hexagonal titanium aluminium carbide 312 [P63/mmc, hexagonal] by BEEF-vdW -> heat of formation -0.76 eV/atom